Calculated properties

With DFT-r2SCAN, we obtain for hexagonal IrRh$_{2}$Mg$_{3}$Y$_{3}$ [No. 189] (remark: metallic, and in good metals electrons carry most of the heat) a ratio of bulk modulus to shear modulus of 2.45, a P-wave velocity V$_{P}$ of 4.57 km s⁻¹, a transverse wave speed c$_{T}$ of 2.35 km s⁻¹, a mean sound velocity v$_{m}$ of 2.63 km s⁻¹, a Debye temperature of 286 K and a κ$_{L}$,min of 0.69 W m⁻¹ K⁻¹.
With DFT-r2SCAN, we obtain for CaAg(SO4)2 [P-1] a ratio of bulk modulus to shear modulus of 2.09, a P-wave velocity V$_{P}$ of 3.87 km s⁻¹, a transverse wave speed c$_{T}$ of 2.09 km s⁻¹, a mean sound velocity v$_{m}$ of 2.33 km s⁻¹, a Debye temperature of 294 K and a κ$_{L}$,min of 0.80 W m⁻¹ K⁻¹.
Calculations on hexagonal In$_{3}$IrLa$_{8}$ [No. 186] with DFT-r2SCAN (remark: metallic, and in good metals electrons carry most of the heat) yield a ratio of bulk modulus to shear modulus of 2.26, a P-wave velocity V$_{P}$ of 3.00 km s⁻¹, a transverse wave speed c$_{T}$ of 1.58 km s⁻¹, a mean sound velocity v$_{m}$ of 1.77 km s⁻¹, a Debye temperature of 166 K and a κ$_{L}$,min of 0.34 W m⁻¹ K⁻¹.
With DFT-r2SCAN, we obtain for tetragonal Ir$_{2}$Zr [No. 141] (remark: metallic, and in good metals electrons carry most of the heat) a ratio of bulk modulus to shear modulus of 2.08, a P-wave velocity V$_{P}$ of 5.03 km s⁻¹, a transverse wave speed c$_{T}$ of 2.72 km s⁻¹, a mean sound velocity v$_{m}$ of 3.04 km s⁻¹, a Debye temperature of 357 K and a κ$_{L}$,min of 0.91 W m⁻¹ K⁻¹.
With DFT-r2SCAN, we obtain for Ta2MnB2 [P4/mbm] (remark: metallic, and in good metals electrons carry most of the heat) a ratio of bulk modulus to shear modulus of 1.25, a P-wave velocity V$_{P}$ of 6.38 km s⁻¹, a transverse wave speed c$_{T}$ of 3.97 km s⁻¹, a mean sound velocity v$_{m}$ of 4.37 km s⁻¹, a Debye temperature of 582 K and a κ$_{L}$,min of 1.6 W m⁻¹ K⁻¹.
Calculations on ScPtAl4Ge2 [R-3m] with DFT-r2SCAN (remark: metallic, and in good metals electrons carry most of the heat) yield a ratio of bulk modulus to shear modulus of 1.69, a P-wave velocity V$_{P}$ of 5.61 km s⁻¹, a transverse wave speed c$_{T}$ of 3.22 km s⁻¹, a mean sound velocity v$_{m}$ of 3.58 km s⁻¹, a Debye temperature of 403 K and a κ$_{L}$,min of 0.96 W m⁻¹ K⁻¹.
Calculations on C16H12CdN2O8 [P2/c] with r²SCAN+rVV10 yield a ratio of bulk modulus to shear modulus of 2.58, a P-wave velocity V$_{P}$ of 3.87 km s⁻¹, a transverse wave speed c$_{T}$ of 1.95 km s⁻¹, a mean sound velocity v$_{m}$ of 2.19 km s⁻¹, a Debye temperature of 298 K and a κ$_{L}$,min of 0.90 W m⁻¹ K⁻¹.
Calculations on orthorhombic BaSbO$_{4}$B [No. 62] with DFT-r2SCAN yield a ratio of bulk modulus to shear modulus of 2.06, a P-wave velocity V$_{P}$ of 4.16 km s⁻¹, a transverse wave speed c$_{T}$ of 2.26 km s⁻¹, a mean sound velocity v$_{m}$ of 2.52 km s⁻¹, a Debye temperature of 301 K and a κ$_{L}$,min of 0.78 W m⁻¹ K⁻¹.
With DFT-r2SCAN, we obtain for orthorhombic PuCuKS$_{3}$ [No. 63] a ratio of bulk modulus to shear modulus of 1.91, a P-wave velocity V$_{P}$ of 3.39 km s⁻¹, a transverse wave speed c$_{T}$ of 1.88 km s⁻¹, a mean sound velocity v$_{m}$ of 2.10 km s⁻¹, a Debye temperature of 217 K and a κ$_{L}$,min of 0.48 W m⁻¹ K⁻¹.
With DFT-r2SCAN, we obtain for tetragonal Cu2Ge2Tb [I4/mmm] (remark: metallic, and in good metals electrons carry most of the heat) a ratio of bulk modulus to shear modulus of 1.82, a P-wave velocity V$_{P}$ of 4.76 km s⁻¹, a transverse wave speed c$_{T}$ of 2.68 km s⁻¹, a mean sound velocity v$_{m}$ of 2.98 km s⁻¹, a Debye temperature of 348 K and a κ$_{L}$,min of 0.86 W m⁻¹ K⁻¹.
Calculations on Ti4Ni2O [Fd-3m] with DFT-r2SCAN (remark: metallic, and in good metals electrons carry most of the heat) yield a ratio of bulk modulus to shear modulus of 1.71, a P-wave velocity V$_{P}$ of 7.11 km s⁻¹, a transverse wave speed c$_{T}$ of 4.07 km s⁻¹, a mean sound velocity v$_{m}$ of 4.52 km s⁻¹, a Debye temperature of 575 K and a κ$_{L}$,min of 1.5 W m⁻¹ K⁻¹.
Calculations on monoclinic C$_{32}$H$_{20}$Co$_{2}$N$_{2}$O$_{8}$ [No. 12] with r²SCAN+rVV10 yield a ratio of bulk modulus to shear modulus of 2.53, a P-wave velocity V$_{P}$ of 4.13 km s⁻¹, a transverse wave speed c$_{T}$ of 2.10 km s⁻¹, a mean sound velocity v$_{m}$ of 2.35 km s⁻¹, a Debye temperature of 326 K and a κ$_{L}$,min of 1.0 W m⁻¹ K⁻¹.
With DFT-r2SCAN, we obtain for tetragonal InAuAgTi [No. 119] (remark: metallic, and in good metals electrons carry most of the heat) a ratio of bulk modulus to shear modulus of 3.88, a P-wave velocity V$_{P}$ of 3.85 km s⁻¹, a transverse wave speed c$_{T}$ of 1.69 km s⁻¹, a mean sound velocity v$_{m}$ of 1.91 km s⁻¹, a Debye temperature of 216 K and a κ$_{L}$,min of 0.58 W m⁻¹ K⁻¹.
Calculations on LaBi2O4Se [P4/mmm] with DFT-r2SCAN (remark: metallic, and in good metals electrons carry most of the heat) yield a ratio of bulk modulus to shear modulus of 2.16, a P-wave velocity V$_{P}$ of 3.47 km s⁻¹, a transverse wave speed c$_{T}$ of 1.86 km s⁻¹, a mean sound velocity v$_{m}$ of 2.07 km s⁻¹, a Debye temperature of 234 K and a κ$_{L}$,min of 0.57 W m⁻¹ K⁻¹.
Calculations on hexagonal TiLa$_{3}$As$_{5}$ [No. 193] with DFT-r2SCAN (remark: metallic, and in good metals electrons carry most of the heat) yield a ratio of bulk modulus to shear modulus of 1.80, a P-wave velocity V$_{P}$ of 4.39 km s⁻¹, a transverse wave speed c$_{T}$ of 2.48 km s⁻¹, a mean sound velocity v$_{m}$ of 2.76 km s⁻¹, a Debye temperature of 287 K and a κ$_{L}$,min of 0.64 W m⁻¹ K⁻¹.
With DFT-r2SCAN, we obtain for monoclinic Fe$_{5}$Ge$_{2}$ [No. 12] (remark: metallic, and in good metals electrons carry most of the heat) a ratio of bulk modulus to shear modulus of 2.59, a P-wave velocity V$_{P}$ of 5.19 km s⁻¹, a transverse wave speed c$_{T}$ of 2.62 km s⁻¹, a mean sound velocity v$_{m}$ of 2.94 km s⁻¹, a Debye temperature of 377 K and a κ$_{L}$,min of 1.1 W m⁻¹ K⁻¹.
Calculations on orthorhombic lithium manganese(III) oxide with r²SCAN+U yield a ratio of bulk modulus to shear modulus of 1.53, a P-wave velocity V$_{P}$ of 7.17 km s⁻¹, a transverse wave speed c$_{T}$ of 4.24 km s⁻¹, a mean sound velocity v$_{m}$ of 4.70 km s⁻¹, a Debye temperature of 667 K and a κ$_{L}$,min of 2.0 W m⁻¹ K⁻¹.
Calculations on hexagonal Al$_{6}$PdGe$_{2}$ [No. 189] with DFT-r2SCAN (remark: metallic, and in good metals electrons carry most of the heat) yield a ratio of bulk modulus to shear modulus of 4.97, a P-wave velocity V$_{P}$ of 4.97 km s⁻¹, a transverse wave speed c$_{T}$ of 1.98 km s⁻¹, a mean sound velocity v$_{m}$ of 2.24 km s⁻¹, a Debye temperature of 261 K and a κ$_{L}$,min of 0.76 W m⁻¹ K⁻¹.
Calculations on triclinic C$_{8}$H$_{8}$N$_{2}$S [No. 2] with r²SCAN+rVV10 yield a ratio of bulk modulus to shear modulus of 1.99, a P-wave velocity V$_{P}$ of 3.66 km s⁻¹, a transverse wave speed c$_{T}$ of 2.01 km s⁻¹, a mean sound velocity v$_{m}$ of 2.24 km s⁻¹, a Debye temperature of 311 K and a κ$_{L}$,min of 0.93 W m⁻¹ K⁻¹.
With DFT-r2SCAN, we obtain for K2Ca3Si3O10 [C2/c] a ratio of bulk modulus to shear modulus of 1.63, a P-wave velocity V$_{P}$ of 6.96 km s⁻¹, a transverse wave speed c$_{T}$ of 4.05 km s⁻¹, a mean sound velocity v$_{m}$ of 4.49 km s⁻¹, a Debye temperature of 566 K and a κ$_{L}$,min of 1.5 W m⁻¹ K⁻¹.
With DFT-r2SCAN, we obtain for tetragonal Ag$_{2}$CuMg [No. 139] (remark: metallic, and in good metals electrons carry most of the heat) a ratio of bulk modulus to shear modulus of 3.11, a P-wave velocity V$_{P}$ of 4.14 km s⁻¹, a transverse wave speed c$_{T}$ of 1.97 km s⁻¹, a mean sound velocity v$_{m}$ of 2.21 km s⁻¹, a Debye temperature of 261 K and a κ$_{L}$,min of 0.71 W m⁻¹ K⁻¹.
With DFT-r2SCAN, we obtain for rhombohedral Fe$_{9}$ScY$_{2}$ [No. 166] (remark: metallic, and in good metals electrons carry most of the heat) a ratio of bulk modulus to shear modulus of 2.22, a P-wave velocity V$_{P}$ of 5.26 km s⁻¹, a transverse wave speed c$_{T}$ of 2.79 km s⁻¹, a mean sound velocity v$_{m}$ of 3.12 km s⁻¹, a Debye temperature of 374 K and a κ$_{L}$,min of 0.98 W m⁻¹ K⁻¹.
With r²SCAN+rVV10, we obtain for monoclinic C$_{12}$H$_{12}$CdN$_{10}$O$_{2}$ [No. 14] a ratio of bulk modulus to shear modulus of 2.48, a P-wave velocity V$_{P}$ of 4.50 km s⁻¹, a transverse wave speed c$_{T}$ of 2.30 km s⁻¹, a mean sound velocity v$_{m}$ of 2.58 km s⁻¹, a Debye temperature of 362 K and a κ$_{L}$,min of 1.1 W m⁻¹ K⁻¹.
Calculations on K2UTeO7 [P21/c] with DFT-r2SCAN yield a ratio of bulk modulus to shear modulus of 2.43, a P-wave velocity V$_{P}$ of 3.90 km s⁻¹, a transverse wave speed c$_{T}$ of 2.01 km s⁻¹, a mean sound velocity v$_{m}$ of 2.25 km s⁻¹, a Debye temperature of 267 K and a κ$_{L}$,min of 0.70 W m⁻¹ K⁻¹.